Simulation summary

Q: What does r2SCAN+rVV10 give for LaMg3As3 (R-3) (T = 600 K)?
A: The cutoff frequency for 50% of the phonon heat transport in 100 nm grains is 54 cm⁻¹ and the cutoff frequency for 90% of the phonon heat transport in 100 nm grains is 113 cm⁻¹.

Q: What does r2SCAN+rVV10 give for CdIn4As4S (R3m) (at 300 K)?
A: The cutoff frequency for 50% of the phonon heat transport in 100 nm grains is 50 cm⁻¹ and the cutoff frequency for 90% of the phonon heat transport in 100 nm grains is 110 cm⁻¹.

Task: estimate the DFT-r2SCAN result for BaY2Ge3O10 (P21/m) (at 600 K).
Answer: cutoff frequency for 50% of the phonon heat transport in 100 nm grains 57 cm⁻¹ and cutoff frequency for 90% of the phonon heat transport in 100 nm grains 264 cm⁻¹

Q: What does r2SCAN+U+rVV10 give for Mn2PdO6 (C2/m) (at 600 K)?
A: The cutoff frequency for 50% of the phonon heat transport in 100 nm grains is 156 cm⁻¹ and the cutoff frequency for 90% of the phonon heat transport in 100 nm grains is 301 cm⁻¹.

Task: estimate the r2SCAN+U result for Mn2FeGaO6 (P1) (at 600 K).
Answer: cutoff frequency for 50% of the phonon heat transport in 100 nm grains 100 cm⁻¹ and cutoff frequency for 90% of the phonon heat transport in 100 nm grains 280 cm⁻¹

Task: estimate the DFT-r2SCAN result for Y2CrO6 (C2/c) (T = 300 K).
Answer: cutoff frequency for 50% of the phonon heat transport in 100 nm grains 82 cm⁻¹ and cutoff frequency for 90% of the phonon heat transport in 100 nm grains 409 cm⁻¹

Q: What does DFT-r2SCAN give for RbPt(SO4)2 (P-1) (T = 600 K)?
A: The cutoff frequency for 50% of the phonon heat transport in 100 nm grains is 51 cm⁻¹ and the cutoff frequency for 90% of the phonon heat transport in 100 nm grains is 538 cm⁻¹.

Q: What does DFT-r2SCAN give for hexagonal diamond Si (P63/mmc) (T = 600 K)?
A: The cutoff frequency for 50% of the phonon heat transport in 100 nm grains is 163 cm⁻¹ and the cutoff frequency for 90% of the phonon heat transport in 100 nm grains is 336 cm⁻¹.

Task: estimate the r2SCAN+rVV10 result for BaSrCa2Sb2O (I4mm) (T = 300 K).
Answer: cutoff frequency for 50% of the phonon heat transport in 100 nm grains 63 cm⁻¹ and cutoff frequency for 90% of the phonon heat transport in 100 nm grains 186 cm⁻¹

Task: estimate the DFT-r2SCAN result for Bi12GeO20 (I23) (T = 300 K).
Answer: cutoff frequency for 50% of the phonon heat transport in 100 nm grains 30 cm⁻¹ and cutoff frequency for 90% of the phonon heat transport in 100 nm grains 249 cm⁻¹

Q: What does r2SCAN+U give for Ag4Ni3Sb2O10 (C2/m) (T = 600 K)?
A: The cutoff frequency for 50% of the phonon heat transport in 100 nm grains is 95 cm⁻¹ and the cutoff frequency for 90% of the phonon heat transport in 100 nm grains is 227 cm⁻¹.

Q: What does DFT-r2SCAN give for Sr2CaAl2P4 (C2/m) (T = 300 K)?
A: The cutoff frequency for 50% of the phonon heat transport in 100 nm grains is 86 cm⁻¹ and the cutoff frequency for 90% of the phonon heat transport in 100 nm grains is 228 cm⁻¹.

Q: What does DFT-r2SCAN give for Gd3ScO6 (Cmc21) (T = 600 K)?
A: The cutoff frequency for 50% of the phonon heat transport in 100 nm grains is 54 cm⁻¹ and the cutoff frequency for 90% of the phonon heat transport in 100 nm grains is 282 cm⁻¹.

Task: estimate the DFT-r2SCAN result for AlAsTe (Pca21) (T = 600 K).
Answer: cutoff frequency for 50% of the phonon heat transport in 100 nm grains 66 cm⁻¹ and cutoff frequency for 90% of the phonon heat transport in 100 nm grains 104 cm⁻¹

Task: estimate the r2SCAN+rVV10 result for HfGeS4 (Cmc21) (at 600 K).
Answer: cutoff frequency for 50% of the phonon heat transport in 100 nm grains 66 cm⁻¹ and cutoff frequency for 90% of the phonon heat transport in 100 nm grains 150 cm⁻¹

Task: estimate the DFT-r2SCAN result for CdGa4As4S (R3m) (T = 300 K).
Answer: cutoff frequency for 50% of the phonon heat transport in 100 nm grains 81 cm⁻¹ and cutoff frequency for 90% of the phonon heat transport in 100 nm grains 151 cm⁻¹